Within r²SCAN+rVV10, a Cl atom (bonded to Si, and to Ni of the surface) of intact adsorbed SiMe2Cl2 on bare, unpassivated NiSi(010) (space group No. 62, Pnma setting, b shortest) (coverage = 0.89/nm2) (remark: the thin slab distorts; the surface is metastable, as it has a lower form; at best metastable, as a reacted form is lower) is found to have a Cl–Si bond length of 2.09 angstrom, a r(Cl_ads–Ni_surf) of 2.48 angstrom and a Δz above the uppermost heavy atom of the adsorbate-free surface of 2.5 angstrom. Within r²SCAN+rVV10, a Cl atom (bonded to Si of the surface) of reacted HCl (split into Cl (on Si) and H (on N)) on pristine (10-10) facet of β-phase Si3N4 (coverage = 0.76/nm2) (remark: other products may be lower) is found to have a r(Cl_ads–Si_surf) of 2.04 angstrom and a Δz above the uppermost heavy atom of the adsorbate-free surface of 2.5 angstrom. Within r²SCAN+rVV10, a Cl atom (bonded to Si, and to Ir of the surface) of intact adsorbed SiMe2Cl2 on bare Ir(111) surface (coverage = 0.98/nm2) (remark: at best metastable, as a reacted form is lower) is found to have a Cl–Si bond length of 2.12 angstrom, a r(Cl_ads–Ir_surf) of 2.62 angstrom and a Δz above the uppermost heavy atom of the adsorbate-free surface of 2.6 angstrom. A Cl atom (bonded to Si, and to Al of the surface; one of 2 alike) of intact adsorbed SiH2Cl2 on F/AlN(0001) at θ = 0.75 F per surface Al (coverage = 1.00/nm2) was studied in r²SCAN+rVV10 (remark: the slab has an unscreened polarization field; at best metastable, as a reacted form is lower; a bond of the surface opens), where its Cl–Si bond length equals 2.09 angstrom, its r(Cl_ads–Al_surf) equals 2.36 angstrom and its Δz above the uppermost heavy atom of the adsorbate-free surface equals 0.5 angstrom. Within r²SCAN+rVV10, a Cl atom (in ClH2Si; bonded to Si, and to Si of the surface) of reacted SiH2Cl2 (split into ClH2Si (on C and Si) and Cl (on Si)) on bare 4H-polytype SiC(11-20) (coverage = 0.93/nm2) (remark: other products may be lower) is found to have a Cl–Si bond length of 2.15 angstrom, a r(Cl_ads–Si_surf) of 2.36 angstrom and a Δz above the uppermost heavy atom of the adsorbate-free surface of 1.9 angstrom. A Cl atom (in Cl3Si; bonded to Si, and to Zn of the surface) of reacted SiCl4 (split into Cl3Si (on S and Zn) and Cl (on Zn)) on bare zinc-blende ZnS(110) (coverage = 0.82/nm2) was studied in r²SCAN+rVV10 (remark: other products may be lower), where its Cl–Si bond length equals 2.15 angstrom, its r(Cl_ads–Zn_surf) equals 2.43 angstrom and its Δz above the uppermost heavy atom of the adsorbate-free surface equals 1.7 angstrom.